DFT results

1. monoclinic Pt2Ag3Zn4 in C2/m: r²SCAN electric field gradient (EFG) Vzz at platinum nuclei 6.58 ×10²¹ V/m², (Vxx − Vyy)/Vzz at the Pt site 0.47
2. tetragonal Hf2MoIr in P4/mmm: r²SCAN electric field gradient (EFG) Vzz at iridium nuclei -23.4 ×10²¹ V/m², (Vxx − Vyy)/Vzz at the Ir site 0.00, absolute value of the nuclear quadrupole coupling constant of iridium 462 MHz, highest zero-field quadrupole resonance frequency of the Ir nuclei 231 MHz
3. hexagonal YIr3Cu2 in P6/mmm: r²SCAN electric field gradient (EFG) Vzz at iridium nuclei -23.9 ×10²¹ V/m², (Vxx − Vyy)/Vzz at the Ir site 0.11, absolute value of the nuclear quadrupole coupling constant of iridium 471 MHz, highest zero-field quadrupole resonance frequency of the Ir nuclei 236 MHz
4. trigonal CsAgOsBr6 in P312: r2SCAN+rVV10 electric field gradient (EFG) Vzz at cesium nuclei -5.22 ×10²¹ V/m², absolute value of the nuclear quadrupole coupling constant of cesium 0.433 MHz, highest zero-field quadrupole resonance frequency of the Cs nuclei 0.093 MHz, electric field gradient (EFG) Vzz at silver nuclei 1.43 ×10²¹ V/m²